Calculated properties

r2SCAN+U linear response predicts that GdNiSi3 (Cmmm) (transition: Néel) has a mean-field Néel temperature T_N from linear-response theory of 40 K, a Curie-Weiss temperature from linear response of -33 K, a spin-wave bandwidth (linear response) of 4 meV and a magnon velocity from linear response of 1.5 km/s.